First-principles data

Task: estimate the rev-vdW-DF2 result for the CH₃C(O)CHCHCHCHCH + O → CH₂C(O)CHCHCHCHCH + OH reaction with all species adsorbed on Mo(110) (remark: not checked against measurements).
Answer: reaction energy relative to isolated adsorbed species, without coadsorbate interactions 0.53 eV

Task: estimate the rev-vdW-DF2 result for CCHCHC(a) → 2 CHC(a) over Ru(101̄5) (remark: not checked against measurements).
Answer: reaction energy relative to isolated adsorbed species, without coadsorbate interactions -0.54 eV